Simulation summary

CoCp(CO)2 adsorbed on Si(111), with one CH3 on each top Si atom, coverage 0.87 per nm², intact by r2SCAN+rVV10 -> shortest nonbonded O···H distance between adsorbate O and surface H 2.75 Å, largest Co-C bond length change, adsorbed minus free molecule -0.040 Å, largest change in C-C bond length on adsorption -0.036 Å